O dangling bond (backed by two Hf) with Cl in place of the O near the interface of amorphous HfO2 on monolayer WSe2, at a depth of 1.1 Å in amorphous HfO₂ from interface 1; HISS (remark: one site in one model; shallow levels aren't counted); q (stable for all E_F in the 1L-WSe₂ gap): 0.00 e